When zinc-blende InBi is calculated with r2SCAN (remark: doubtful), the DOS within ~0.2 eV of E_F is 0.063 states/eV per atom.